DFT results

hybrid DFT (HSE06) gives rhombohedral Sr7Zr8Sn(BO3)16 [R-3, No. 148] (window: 50 80) a wavenumber of the most intense infrared band in the 50–80 cm⁻¹ region (HSE06) of 52 cm⁻¹, an intensity of the strongest IR band between 50 and 80 cm⁻¹ (HSE06) of 224 km/mol per formula unit, a ΣI_IR/V (50–80 cm⁻¹, HSE06) of 0.23 km/mol per Å³, an integrated intensity of the most intense infrared peak in the 50–80 cm⁻¹ range as a percentage of the full-spectrum total (HSE06) of 0.00 % and a highest Γ-point phonon frequency without LO–TO splitting (HSE06) of 1394 cm⁻¹.